{"formula": "Cs₂SnSb₂", "sg": "Ibam", "xc": "r2SCAN meta-GGA", "formation energy per atom [eV/atom]": -0.5}
{"formula": "Ag₂GaTe₂I", "sg": "I4̄m2", "xc": "HSE06 hybrid DFT", "formation energy per atom [eV/atom]": -0.4}
{"formula": "K₁₃Na₁₂Cl₂₅", "sg": "C2/m", "xc": "r2SCAN+rVV10", "theoretical density [g/cm3]": 2.10, "energy of cohesion [eV/atom]": 3.35}
{"formula": "PbSnS2", "sg": "Pmc21", "xc": "rev-vdW-DF2", "net magnetic moment μ [μB/atom]": 0.0}
{"formula": "Tl5Se3", "sg": "I4/m", "xc": "r2SCAN meta-GGA", "theoretical band gap Eg [eV]": 0.0}
{"formula": "K₂AuBi", "sg": "Cmcm", "case": "temperature: 600, doping: 19", "xc": "a relaxation time of 10 fs in r2SCAN", "(S²σ)_max for electron doping (CRTA, τ = 10 fs, T = 600 K) [μW/(cm K²)]": 46.6, "p-type PF_max (600 K, τ = 10 fs) [μW/(cm K²)]": 44.6}
{"formula": "NbHS₂", "sg": "R3m", "xc": "r2SCAN's bands fitted to HSE06's (with spin-orbit coupling)", "input bandgap (HSE06+SOC) [eV]": 2.29}
{"formula": "rh-In₂O₃", "xc": "r2SCAN with independent particles and G0W0's gap", "independent-particle electronic dielectric constant": 3.97, "experiment": "In2O3 (Ia-3): electronic permittivity 4.5"}